Calculated properties

| crystal | symmetry | functional | result |
|---|---|---|---|
| Cs2PtH6 | Fm-3m | DFT (r2SCAN) | elastic constant (C11) 21.0 GPa; elastic constant (C12) 10.5 GPa; elastic constant (C44) 5.6 GPa |
| Ga<sub>2</sub>Pt<sub>2</sub>LaSr | P-3m1, No. 164 | DFT (r2SCAN) | volume 23.5 Å³/atom |
| ZnCdPbO<sub>4</sub> | Imma, No. 74 | DFT (r2SCAN) | calculated least direct gap 0.22 eV; calculated band gap with spin-orbit coupling 0.24 eV |
| Au<sub>4</sub>Ag<sub>3</sub>Ge | I4/mmm, No. 139 | DFT (r2SCAN) | resistivity times mean free path along worst axis 16.8 ×10⁻¹⁶ Ω m² |
| NaBiCdO4 | Imma | DFT (r2SCAN) | volume 15.1 Å³/atom |
| Sc5RhIr4 | P4/mmm | DFT (r2SCAN) | wavelength (dip in reflectance) 410 nm; reflectance (dip in reflectance) 27 % |
| Zn<sub>2</sub>P<sub>2</sub>S<sub>6</sub> | R-3, No. 148 | r²SCAN+rVV10 | hole mass (in the ab plane) 0.54 m_e |
| Ir<sub>6</sub>Zr<sub>5</sub>Mg | Immm, No. 71 | DFT (r2SCAN) | reflectance (450 nm) 46 %; reflectance (550 nm) 51 %; reflectance (633 nm) 57 %; reflectance (650 nm) 58 % |
| Ni7Ge4 | P-6m2 | DFT (r2SCAN) | mean Bader charge (Ni) -0.10 e; mean Bader charge (Ge) 0.18 e |
| HfMnF<sub>6</sub> | C2/m, No. 12 | r²SCAN+U+rVV10 | mean Bader charge (Mn) 1.68 e; mean Bader charge (Hf) 2.92 e; mean Bader charge (F) -0.77 e |
| AlAgTl<sub>2</sub>F<sub>6</sub> | Fm-3m, No. 225 | DFT (r2SCAN) | formation energy -2.60 eV/atom |
| CaCu6Ga12 | R-3m | DFT (r2SCAN) | width of hyperbolic range 0.00 eV; mean interband ε2 from 800 to 2500 nm 91 |
| NiTaSr<sub>2</sub>S<sub>5</sub> | P2<sub>1</sub>, No. 4 | DFT (r2SCAN) | energy above hull 82 meV/atom; cohesive energy 4.99 eV/atom; density 4.94 g/cm³; formation energy with spin-orbit coupling -1.543 eV/atom |
| AgCuGaF6 | C2/c | DFT (r2SCAN) | energy above hull 34 meV/atom; cohesive energy 3.80 eV/atom; density 4.82 g/cm³ |
| Pd<sub>4</sub>Sr<sub>3</sub>Ge<sub>4</sub> | I-43m, No. 217 | DFT (r2SCAN) | absorption of a small sphere in water (400 to 700 nm) 26 μm²/μm³; absorption of a small sphere in water (700 to 1350 nm) 7.1 μm²/μm³ |
| Pd<sub>5</sub>GeAs | P4/mmm, No. 123 | DFT (r2SCAN) | interband ε2 (0.5 eV) 32; interband ε2 (0.75 eV) 35; interband ε2 (1 eV) 40; interband ε2 (1.25 eV) 31; interband ε2 (1.5 eV) 34; interband ε2 (2 eV) 30 |
| Rh<sub>3</sub>TiZr<sub>2</sub> | Immm, No. 71 | DFT (r2SCAN) | shear modulus 63.7 GPa; Young's modulus 171 GPa; Poisson ratio 0.34; density 8.79 g/cm³; hydrostatic bulk modulus 181 GPa; universal anisotropy index 0.54 |
| Ac<sub>2</sub>CeRb<sub>2</sub>O<sub>6</sub> | C2/m, No. 12 | DFT (r2SCAN) | field gradient Vzz (Ac) 54.9 ×10²¹ V/m²; field gradient's asymmetry (Ac) 0.25 |
| C<sub>7</sub>H<sub>8</sub>Cl<sub>3</sub>N | P2<sub>1</sub>/c, No. 14 | r²SCAN + spin-orbit coupling | valence spin splitting 0.00 meV; valence spin splitting coefficient α 0.00 eV Å; conduction spin splitting 0.00 meV; conduction spin splitting coefficient α 0.00 eV Å |
| GdCo2In | Pmma | DFT (r2SCAN) | resistivity times mean free path along worst axis 57.7 ×10⁻¹⁶ Ω m² |
| LiSr<sub>2</sub>CN<sub>2</sub>Br<sub>3</sub> | Fd-3m, No. 227 | r²SCAN shifted to the HSE06 gap | refractive index at long wavelengths 1.85; electronic permittivity 3.42; refractive index at 589 nm 1.88; Abbe number 34; onset of direct absorption at 1 per μm 5.62 eV; calculated onset above band gap 0.39 eV |
| AlSe | P63mc | r²SCAN+rVV10 | electron effective mass 0.53 m_e |
| AuMnAg<sub>2</sub>Cl<sub>8</sub> | P-1, No. 2 | hybrid DFT (HSE06) | calculated least direct gap 1.19 eV; calculated band gap with spin-orbit coupling 1.12 eV |
| C<sub>6</sub>H<sub>4</sub>Br<sub>2</sub>ClN | P2<sub>1</sub>/c, No. 14 | r²SCAN+rVV10 | electrons per atom (filled shells, Br 4p) 5.0; band centre from the valence band top (filled shells, Br 4p) -3.13 eV; electrons per atom (filled shells, Cl 3p) 5.1; band centre from the valence band top (filled shells, Cl 3p) -3.78 eV |
| GdBiOSe2 | P4/nmm | r²SCAN+rVV10 | electron density of states mass 0.82 m_e; effective density of conduction states at 300 K 1.9e+19 per cm³; distance to the next conduction band of its spin 0.10 eV; hole mass 0.19 m_e; hole density of states mass 1.2 m_e; effective density of valence states at 300 K 3.2e+19 per cm³ |
| Pt<sub>2</sub>YbSi | Pnma, No. 62 | DFT (r2SCAN) | absorption of a small sphere in water (400 to 700 nm) 16 μm²/μm³; absorption of a small sphere in water (700 to 1350 nm) 5.9 μm²/μm³ |
| CdCl2-type CdBr<sub>2</sub> | - | r²SCAN+rVV10 | gap slope with pressure -42.6 meV/GPa; calculated gap slope with log volume 0.83 eV; hydrostatic bulk modulus 19.5 GPa |
| Sc3NiPd | P21/m | DFT (r2SCAN) | nearest neighbours (Sc–Ni) 2.46 Å; nearest neighbours (Sc–Pd) 2.72 Å |
| AuAgPd | C2/m, No. 12 | DFT (r2SCAN) | mean Bader charge (Pd) -0.02 e; mean Bader charge (Ag) 0.18 e; mean Bader charge (Au) -0.16 e |
| Sn<sub>2</sub>Au<sub>7</sub>Rb<sub>4</sub> | R-3m, No. 166 | DFT (r2SCAN) | plasma frequency 2.43 eV; rms Fermi velocity 5.23 ×10⁵ m/s; resistivity times mean free path 46.3 ×10⁻¹⁶ Ω m²; lowest plasma frequency 2.12 eV; highest plasma frequency 2.94 eV; resistivity times mean free path along best axis 33.6 ×10⁻¹⁶ Ω m² |
| C12H8CdI2N2 | C2/c | r²SCAN+rVV10 | bulk over shear modulus 2.97; longitudinal sound speed 2.68 km/s; transverse sound speed 1.29 km/s; mean sound speed 1.45 km/s; Debye temperature 182 K; minimum lattice thermal conductivity 0.52 W/(m K) |
| SrGa2As2O7 | R32 | DFT (r2SCAN) | elastic constant (C11) 129 GPa; elastic constant (C12) 70.4 GPa; elastic constant (C13) 35.4 GPa; elastic constant (C33) 94.1 GPa; elastic constant (C44) 13.2 GPa; elastic constant (C14) 6.5 GPa |